First-principles data

Crystal & Symmetry & Case & Functional & Nearest-neighbour W–N distance, charge state +3 [Å] & W displacement from the ideal lattice site, charge state +3 [Å] & Nearest-neighbour W–N distance, charge state +2 [Å] & W displacement from the ideal lattice site, charge state +2 [Å] & Nearest-neighbour W–N distance, charge state +1 [Å] & W displacement from the ideal lattice site, charge state +1 [Å] \\
\hline
monoclinic yttrium aluminum nitride (YAl3N4) & Cm, no. 8 & substitutional tungsten impurity at the aluminum site, atomically ordered alloy, substitution at the 2a Wyckoff site, 4 neighbouring N atoms, average site–N distance 1.96 Å & HSE06 & 1.85 & 0.08 & 1.86 & 0.05 & 1.94 & 0.15 \\